RPBE//rev-vdW-DF2 predicts that CHCC(O)CHCHCC(a) → CHCCCHCHCC(a) + O(a) on the Rh(100) facet (remark: not checked against measurements) has a reaction energy with each species adsorbed separately of 0.14 eV.
LAK on r2SCAN geometries gives an O atom (bonded to 1 In, 1 Ga and 2 Zn at 1.86 to 2.34 Å) in amorphous mixed oxide of indium, gallium and zinc in the atomic proportions 1:2:1 (pristine structure from quench run 6) (remark: such values missed their lab check; a learned potential made the glass) a nuclear quadrupole coupling constant C_Q of ¹⁷O of 2.10 MHz.
PW6B95-D3(BJ)//ωB97X-D3(BJ) gives the reactant complex of the gas-phase ligand exchange Cu(dmap)2 + Al(CH3)2Cl → Cu(dmap)Cl + Al(dmap)(CH3)2 (doublet; dmap: 1-dimethylamino-2-propoxide) (remark: not checked against measurements) a ΔH_298 with respect to the isolated reactants of -195.2 kJ/mol.
optB88-vdW//rev-vdW-DF2 predicts that Al(Me-amd)I2 adsorbed on Al-terminated θ-CuAl2(001) (Me-amd: N,N'-dimethylacetamidinate) (remark: the same calculation in rev-vdW-DF2 missed its lab check on binding energies) has an adsorption Gibbs free energy ΔG_ads(T, p) at T = 300 °C and p = 10 Pa, harmonic approximation of -0.07 eV and an adsorption Gibbs free energy ΔG_ads(T, p) at T = 400 °C and p = 10 Pa, harmonic approximation of 0.29 eV.
r2SCAN+rVV10 predicts that the band of the free O-H stretch of hydrogen-bonded OH2 bonded to La (one mode per cell) at the reacting site after the step La-O-H* + Hf(NMe2)4 → La-O-Hf(NMe2)3* + HNMe2 (earlier: LaCp3 binds at O-H and loses Cp as CpH, then H2O replaces the grafted group's Cp with OH, releasing CpH (twice)) on hydroxylated α-cristobalite SiO2(101) (single silanols, 4.9 OH/nm²) (simulation cell of 1.6 nm²) (remark: such values missed their lab check in r2SCAN+rVV10; other bonds also changed, which the equation doesn't show; the product may have lower forms; rough for a hydrogen-bonded group) has an anharmonic wavenumber estimated from a Morse potential of 3657 cm-1.
r2SCAN gives an In atom (bonded to 5 O; 3.58 Å from the defect) at interstitial H (charge +1; as a hydroxyl; nearest metals Ga at 2.5 Å, In at 2.5 Å, Ga at 2.7 Å, In at 2.7 Å and Ga at 3.0 Å) in amorphous oxide of In and Ga in the atomic ratio 3:1 (remark: such values missed their lab check, which had only other elements; a learned potential made the glass; includes a lasting rearrangement of the glass) a ¹¹⁵In NQCC (C_Q) of 276 MHz and a quadrupole asymmetry parameter η of 0.47.
PW6B95-D3(BJ)//ωB97X-D3(BJ) predicts that the gas-phase protolysis Rh(cod)Cp + HBr → Rh(cod)Br + CpH (cod: 1,5-cyclooctadiene) (remark: the same calculation in ωB97M-V missed its lab check on transition metals' reaction enthalpies) has a H(products) − H(reactants) at 298 K of 57.0 kJ/mol.
LAK on r2SCAN geometries predicts that a Zn atom (bonded to 4 O; to 5 O without the defect; 2.28 Å from the defect) at an O vacancy (charge +2; the missing O was bonded to 1 In, 1 Ga and 2 Zn; nearest metals Zn at 2.1 Å, Zn at 2.3 Å, Ga at 2.3 Å, In at 2.6 Å and Ga at 2.9 Å) in amorphous In-Ga-Zn oxide (In:Ga:Zn = 1:1:4) (remark: such values missed their lab check; a learned potential made the glass) has a ⁶⁷Zn quadrupolar coupling constant C_Q of 15.7 MHz.
DD-PBE0 on HSE06 geometries predicts that interstitial Re (Re_i) in diamond cubic Si (charge 0, spin 1/2, about D2 symmetry, nucleus: Si with 4 Si at 2.35 to 2.36 Å, 4.5 Å from the atom with the most spin, mean of 4 alike, the higher in axial coupling's size of 2 such) has a site spin magnetisation (Voronoi-cell integration) of 0.007 electrons.
r2SCAN+rVV10 gives GaN, layered hexagonal, buckling suppressed by constraint, cation-site dopants Ca (16.7%) and Zr (16.7%) (in-plane cell vectors of the wurtzite phase's (0001) plane scaled by +2% biaxial strain, one special quasi-random Ga32Ca8Zr8N48 cell) an ECN of N of 3.3 and a mean bond distance of N to its bonded neighbours of 1.980 Å.
r2SCAN+rVV10 predicts that CoCp2 adsorbed on chlorinated rutile TiO2(110), with 2.6 terminal Cl and 2.6 bridging Cl per nm² (coverage 0.87 × 10¹⁴ cm⁻², molecular state) (remark: a self-trapped state could be lower; the gap nearly closes, so it's sensitive to the cell and method) has a deformation energy of the surface of 0.68 eV, an adsorbate preparation energy of 0.29 eV, an interaction energy of the deformed adsorbate and surface of -3.15 eV and an E_ads,nl (nonlocal dispersion part of the adsorption energy) of -0.60 eV.
HSE06+D3(BJ) predicts that interstitial H near the interface of amorphous Al2O3 on SnO(001) (4.9 Å into the amorphous Al2O3 from interface 2, bonded to 1 O at charge +1, bonded to 2 Al at charge -1) (remark: one site in one model; its depth differs with its charge) has a net spin magnetic moment in charge state -1 of 0.00 μ_B, a minimum bond length at the H atom (H–Al bond), charge state -1 of 1.626 Å and an IAO charge on the hydrogen atom (q = -1) of -0.26 e.
HSE06 on r2SCAN geometries gives Ni_i at the core of the undissociated screw dislocation in GaP [F-43m, #216] (Burgers vector 1/2⟨110⟩, line along ⟨110⟩, core structure: glide set, reconstructed with a double period, one defect per 15.4 Å of line) (remark: the same calculation in r2SCAN missed its lab check in Si) a binding energy to the dislocation (positive = attractive) at a Fermi level 0.4 eV above the VBM of 0.92 eV and a binding energy to the dislocation (positive = attractive) at a Fermi level 1.74 eV above the VBM of 1.49 eV.
r2SCAN-D4//ωB97X-D3(BJ) gives the gas-phase dissociation Cr(CO)4(NMe3) → Cr(CO)4 + NMe3 (remark: not checked against measurements) a bond dissociation energy at 0 K of 1.58 eV.
HSE06 on r2SCAN geometries predicts that the nearest metal to an H on metal at an O vacancy holding two H (charge 0) in amorphous oxide of In and Zn in the atomic ratio 2:1 (remark: such values missed their lab check; a learned potential made the glass; some sites include a lasting rearrangement of the glass) has a ⁶⁷Zn nuclear quadrupole coupling constant C_Q (mean absolute value, 4 sites with Zn in that position) of 25.1 MHz, a smallest absolute ⁶⁷Zn quadrupole coupling constant C_Q among 4 sites occupied by Zn of 16.6 MHz, a largest absolute ⁶⁷Zn NQCC (C_Q) of 4 sites with Zn in that position of 33.0 MHz and a standard deviation (1σ) of the magnitude of the ⁶⁷Zn quadrupolar coupling constant C_Q over 4 Zn sites of 7.5 MHz.
ωB97X-D3(BJ) predicts that the gas-phase ligand-exchange reaction GeH(CH3)3 + Al(CH3)3 → Ge(CH3)4 + AlH(CH3)2 has a R_Ge–H (reacting bond in reactant 1) of 1.55 Å, a Mayer bond order (MBO) of the reactive Ge–H bond in the first reactant of 0.94, a Ge Hirshfeld charge (first reactant) of 0.36 e, a d(Al–C) of the reacting bond in the second reactant of 1.96 Å, a Mayer bond order (MBO) of the reactive Al–C bond in the second reactant of 1.05 and a Hirshfeld charge on Al in the second reactant of 0.59 e.